At the RPBE//rev-vdW-DF2 level, MoO$_{2}$(acac)(a) → MoO$_{2}$(a) + acac(a) on molybdenum(321) (acac: acetylacetonate) (remark: this method puts whole depositions too far uphill) shows an energy of reaction with all species adsorbed separately of -1.07 eV. At the HSE06-D3(BJ)//r2SCAN+rVV10 level, the etch step (*Si)SiBr3 + HBr(g) → *SiH + SiBr4(g) (HBr breaking the last Si-Si back bond; once the site has reacted with 2 HBr) on Si(100)(2×1) with two H atoms per dimer (one on each Si) (simulation cell of 1.18 nm²) (remark: not checked against measurements; may include the relief of strain in an etched pit) shows a relative energy of the separated products (separated reactants = 0) of -0.53 eV, an energy change on forming the adsorbed products from the separated reactants of -1.17 eV and a desorption energy of the gas-phase product of 0.64 eV. According to r2SCAN+rVV10//rev-vdW-DF2, the reaction cyclo[CCHCHCHCH]* → CHCHCHCCH* on Si-terminated MnP-type RhSi(011) (axes b < a < c) (remark: not checked against measurements) has an energy of reaction with all species adsorbed separately of 0.63 eV. According to optB88-vdW//rev-vdW-DF2, splitting of Rh(PF$_{3}$)$_{2}$* into Rh(PF$_{3}$)* + PF$_{3}$* on the mixed aluminum/rhodium-terminated RhAl(110) surface (remark: this method puts whole depositions too far uphill) has an energy of reaction with all species adsorbed separately of 0.08 eV. At the RPBE//rev-vdW-DF2 level, CH$_{3}$CHOH(ads) → CH$_{3}$CHO(ads) + H(ads) on the Cu(111) surface (remark: not checked against measurements) shows an energy of reaction with all species adsorbed separately of -0.57 eV. According to rev-vdW-DF2, the reaction Rh(EtCp)(cod)* → Rh(cyclo[CCH2CH2CHCHCH2CH2CH])(EtCp)* + H* on Rh(211) (cod: 1,5-cyclooctadiene) (remark: this method puts whole depositions too far uphill) has an energy of reaction with all species adsorbed separately of -0.38 eV. At the r2SCAN on r2SCAN+rVV10 geometries level, the reaction Si-O + H2O → Si-OH + H-O of one molecule with one Si-O bond in porous organosilicate glass (SiCOH) with two methyl groups to three Si (modelled as Si27C18O45H54) (at one 1.63 Å bond picked as typical, with the attacked Si bonded to 3 O and 1 C, and the leaving O to 2 Si at an angle of 133° to the bond) (remark: the same calculation in r2SCAN+rVV10 missed its lab check on reaction energies; the glass is a bond-switching model) shows an E(product) − E(empty glass) − E(free molecule) of 0.10 eV. At the optB88-vdW//rev-vdW-DF2 level, the surface reaction SiI* + H* → HI* + Si* on the Si-terminated tetragonal WSi$_{2}$(112) surface (remark: not checked against measurements) shows an energy of reaction with all species adsorbed separately of 1.43 eV.